formula & space group & case & functional & remark & result \\
\hline
alpha-Al2O3 & - & gallium-on-aluminum substitution next to interstitial oxygen, charge -1, spin 1/2, about C1 symmetry, nucleus: Al with 7 O at 1.86 to 2.15 Å, 1.98 Å from the atom with the most spin, mean of 2 alike & HSE & this charge is never the stable one & quadrupole coupling constant CQ(²⁷Al) 2.23 MHz; η 0.54; spin-up minus spin-down electron count in the atom's Voronoi cell -0.008 electrons; PAW-sphere s spin population of the atom -0.004 electrons; PAW-sphere p spin population of the atom -0.004 electrons \\
amorphous oxide of In and Ga in the atomic ratio 1:2 & - & H atom (neighbours Ga at 1.58 Å (which has 4 O); nearest O at 2.64 and 2.66 Å) at an O vacancy holding one H (charge +1; as H on metal; the missing O was bonded to 3 Ga; nearest metals Ga at 1.9 Å, Ga at 2.3 Å, Ga at 2.7 Å, Ga at 2.9 Å and Ga at 2.9 Å) & HSE06 on r²SCAN geometries & such values missed their lab check, which had only other elements; a learned potential made the glass & C_Q (e²qQ/h) of ²H 0.072 MHz; quadrupole asymmetry parameter η 0.09 \\
the reaction CHCHCHCHCH* → CHCHCCHCH* + H* on Rh(100) & - & - & rev-vdW-DF2 & not checked against measurements & reaction energy at infinite separation of the adsorbed species -0.42 eV \\
the gas-phase dissociative ionization e⁻ + Cr(CO)5(NH3) → Cr(CO)4(NH3) + CO⁺ + 2 e⁻ & - & - & PBE0-D3(BJ)//ωB97X-D3(BJ) & not checked against measurements & 0 K thermochemical threshold energy 15.62 eV \\
Pca2₁ Hf0.5Zr0.5O2 with La on 3.12% and P on 3.12% of the cation sites & - & unstressed, disorder represented by a single Hf15Zr15LaPO64 quasirandom cell & HSE & - & εr^S (static, mean) 24.0; long-axis (a) static dielectric constant, strain-clamped 20.2; static dielectric constant along b at fixed strain 25.6; static dielectric tensor component ε33 at fixed strain, with 3 along the polar axis c 26.3 \\
a shorted capacitor of tetragonal (P4mm) BaTiO3 (001) between Ru(0001) electrodes & - & 11 cation planes thick, ending in BaO, hcp Ru strained to fit the film, single domain & PBEsol on r²SCAN+rVV10 geometries & the same calculation in r2SCAN+rVV10 missed its lab check; an interface reacted; includes any change in the interface's bonding & change in electron Schottky barrier height on polarization reversal (P away from minus toward the electrode) -0.14 eV \\
amorphous phase of In-Ga-Zn-O with 1:4:1 cation stoichiometry & - & Ga atom (neighbours O at 1.86, 1.96, 2.01 and 2.03 Å; H at 1.57 Å; nearest metal Ga at 2.90 Å; 1.57 Å from the defect) at an O vacancy with one H 2.6 Å away (charge -1; as H on metal; the missing O was bonded to 1 In and 2 Ga; the metals nearest to the vacant site are Ga at 1.4 Å, In at 1.9 Å, Ga at 2.1 Å, Zn at 3.1 Å and Ga at 3.4 Å) & LAK on r²SCAN geometries & such values missed their lab check; a learned potential made the glass; metals trap two of the electrons, and in HSE06 such forms are almost never as stable as charge +1 & C_Q (e²qQ/h) of ⁷¹Ga -26.7 MHz; quadrupole asymmetry parameter η 0.72 \\
bare m-HfO2(001) surface & - & C atom (in CHO2; bonded to H and 2 O) of reacted HCOOH (split into CHO2 (on Hf) and H (on O)), adsorption density 0.95 nm⁻² & r²SCAN on r²SCAN+rVV10 geometries & the surface is metastable, as it has a lower form; other products may be lower; less sure, as electrons probably drifted into a level that the hole pulls down & Q_Bader of C (final state, incl. core-hole charge) 0.55 e; adsorbate's uptake of Bader electrons in response to core ionisation (overstates the charge transfer) 0.40 \\
C & Fd-3m & S on C's site next to interstitial C, charge +1, spin 1/2, about C1 symmetry, nucleus: C with 3 C at 1.33 to 1.44 Å, part of the defect and with the most spin & PBEsol on HSE06 geometries & - & carbon-13 contact hyperfine coupling 53.8 MHz; dipolar ¹³C hyperfine coupling constant T (A∥ = a_iso + 2T) 71.7 MHz; spin-up minus spin-down electron count in the atom's Voronoi cell 0.592 electrons \\
ZrO2, tetragonal, S.G. P42/nmc, cation sites 3.12% Ca and 3.12% W & - & unstressed, disorder represented by a single Zr30CaWO64 quasirandom cell & HSE06 on r²SCAN+rVV10 geometries & not checked against measurements & calculated bandgap (counting any defect levels) 4.33 eV \\
2H-MoS2 (P63/mmc) with a substitutional N_S density of 5.8×10²⁰ cm⁻³ (1.56% of the S sublattice) & - & layered bulk crystal, periodic neutral dopants, pristine r2SCAN+rVV10 cell, no SOC & r²SCAN on r²SCAN+rVV10 geometries & not checked against measurements & Bloch spectral weight of the unfolded band at the Fermi level EF 50 %; N band character at EF 10 %; host band weight on the substitution site before doping (at the Fermi surface) 0.5 % \\
H/Ge(100)-(2×1) (1 ML, one H per dimer atom) & - & O atom (in Cl2MoO2; bonded to Mo, and to Ge of the surface) of reacted MoO2Cl2 (inserted into a surface Ge-Ge bond), adsorption density 0.78 nm⁻² & r²SCAN ΔSCF on r²SCAN+rVV10 geometries & not checked against measurements; other products may be lower & initial-state term of ΔEB(O 1s) relative to O attached to Mo in MoO2Cl2 gas -0.53 eV \\